Calculations on vanadium (V, which isn't a vacancy) on Si's site in Si2ON2 (Cmc21) with r²SCAN yield a V local moment for q = -2 (PAW sphere) of 2.26 μ_B.